First-principles data

rev-vdW-DF2 gives the band of the C-H stretch of CH2 bonded to C and N (the higher in wavenumber of 2 such; one mode per cell) at the reacting site after the step O-H* + O-Hf(NEtMe)3* → (O)2Hf(NEtMe)2* + HNEtMe (earlier: Hf(NEtMe)4 binds at O-H and loses NEtMe as HNEtMe) on a-SiO2 (4.1 OH/nm²) (1.5 nm² cell) (remark: not checked against measurements; one small patch, and a learned potential made the glass; the product may have lower forms) an infrared intensity (per cell, field normal to the surface) of 0.1 km/mol.